DFT results

formula, space group, system, theory, calculated energy band gap [eV]
BiMg3Y4, R-3m, "(11-20) facet, 13.3 Å thick film", HSE12s, 0.00
CuMo, P4/mmm, -, BLYP, 0.00